Computed values

At the DFT (r2SCAN) level, a neutral Pb vacancy defect (v(Pb)) in triclinic Pb8LiRb7O12 (P1) (in the lead-rich limit) shows an E_form of 3.1 eV.